[RPBE//r2SCAN+rVV10] OH-terminated SiO2(101) (α-cristobalite, single silanols, 4.9 OH nm⁻²), etch step (*CH2)SiF3 + HF(g) + NH3(g) → *CH3 + NH3(g) + SiF4(g) (HF breaking the last Si-C back bond, with NH3 as the proton's relay), 1.63 nm² supercell (remark: not checked against measurements; a proton is already shared or passed in the adsorbed state): co-adsorption energy of both molecules before reaction (negative if bound) = -0.93 eV